First-principles data

r2SCAN+U gives NiTeO3 (space group Pnma) a K0 of 114 GPa.
r2SCAN predicts that CsTh₆Al₇Sn₂Si₉ (space group P6̄m2) has a K0 of 74 GPa.
r2SCAN gives RuOF₂ (space group Cmmm) a K0 of 44 GPa.
r2SCAN gives Y₂MgCu₂ (space group P4/mbm) a K0 of 65 GPa.
r2SCAN predicts that YInAl₂O₆ (space group Pmn2₁) has a K0 of 214 GPa.
r2SCAN+rVV10 gives SnBiSbTe (space group R3m) a K0 of 36 GPa.
r2SCAN+U gives Na₂VSi₂O₇ (space group C2/c) a K0 of 93 GPa.
r2SCAN gives epsilon-Cu₁₅Si₄ a K0 of 164 GPa.
r2SCAN+rVV10 predicts that Rb₂CuNbTe₄ (space group Fddd) has a K0 of 18 GPa.
PBEsol gives Nb₁₄BeAl₆C₇ (space group P6₃/m) a K0 of 183 GPa.
r2SCAN predicts that IrGeAs (space group Pmn2₁) has a K0 of 167 GPa.
r2SCAN predicts that Fe₂Pt₆Be (space group Fm3̄m) has a K0 of 213 GPa.